First-principles data

Within r2SCAN+rVV10, the point defect H_i^0 in PtTiSe3Te (space group P3m1, No. 156) (24-atom cell, from the pure elements) (remark: doubtful: it includes the strain energy of another functional's geometry) is found to have a defect formation enthalpy ΔHf of 0.88 eV. Sn2Pd3Sc2 (space group R3m, No. 160) was studied in DFT (PBEsol), where its formation energy equals -0.90 eV per atom. Within DFT-LDA, the point defect I_S in InSc4S2 (space group P2_1/m, No. 11) (1 in 8) is found to have a DOS within ~0.4 eV of EF of 0.704 states/eV per atom. Within DFT (PBEsol), the (100) face of Hg3SSe2 (space group Cmc2_1, No. 36) (6.4 Å film) is found to have a valence band maximum below the vacuum level of 5.62 eV. The point defect V_Pt^0 in GaNiPt2 (space group P4/mmm, No. 123) (32-atom cell) was studied in HSE12, where its DOS within ~0.4 eV of EF equals 0.408 states/eV per atom. Within r2SCAN+SOC, the point defect Hf_Ca in Rh2CaGe2 (space group I4/mmm, No. 139) (1 in 5) (remark: doubtful: it includes the strain energy of another functional's geometry) is found to have an energy of substitution of 1.60 eV. A (100) film of Ti5Sn (about 8 Å thick, with Hf for the outermost Ti) was studied in r2SCAN meta-GGA, where its DOS within ~0.2 eV of EF equals 0.963 states/eV per atom. Within r2SCAN+SOC, Nb substituting for Bi in La2BiO2 (space group I4/mmm) (1 in 5) is found to have a DOS within ~0.4 eV of EF of 0.339 states/eV per atom.